Task: estimate the r²SCAN molecular dynamics result for one impact of a neutral 35 eV Ar atom on a-SiO2 surface with 4.1 Si-CH3 moieties per nm² (normal incidence (polar angle 0°), aim point 0.1 Å from the centre of the widest inter-atomic gap at the top, impact parameters 1.83 Å to O 1.7 Å below the top and 1.53 Å to O 2.5 Å below the top, slab temperature 0 K) (remark: not checked against measurements; the total energy wasn't well conserved; one trajectory, not a mean; a learned potential made the glass).
Answer: kinetic energy of the reflected Ar 1.04 eV and share of its energy that the reflected Ar keeps 3.0 %

Q: What does HSE06 ΔSCF on r²SCAN+rVV10 geometries give for a surface Hf atom (bonded to 4 O and 2 H; 0.8 Å below the adsorbate-free surface's top heavy atom) beside reacted Si2H6 (split into H5Si2 (on Hf and O) and H (on Hf)) on clean (001) face of HfO2 in the monoclinic phase (coverage = 0.95/nm2) (remark: its lab check passed, but had no case like this; the surface is metastable, as it has a lower form; its calibration, in a metal, may not carry over; other products may be lower; less sure for a transition metal in a compound)?
A: The core-level Hf 4f7/2 binding energy (from the vacuum level of the adsorbate-free surface, calibrated to one measured line) is 21.93 eV.